Simulation summary

Task: estimate the DFT (r2SCAN) result for a regular Hf-O bond near the interface of orthorhombic HfO2(100) on amorphous SiO2 (0.6 Å into the orthorhombic HfO2 from interface 1, total charge 0, reaction: Hf-O + H2O → Hf-OH + H-O) (remark: one path at one site in one model; a route with other bond changes is lower; not checked against measurements).
Answer: energy at the top of the minimum-energy path relative to the unreacted neutral site and isolated H2O 0.26 eV